DFT results

When MgRh3B in #38 is calculated with r2SCAN, the nearest-neighbour bond length d(Rh–B) is 1.97 Å and the nearest-neighbour bond length d(Mg–B) is 2.41 Å.